Calculated properties

Q: What does r2SCAN give for Al3Ni2 (space group R-3m)?
A: The near-Fermi-level density of states (DOS, window half-width ≈ 0.2 eV) is 0.591 states/eV per atom.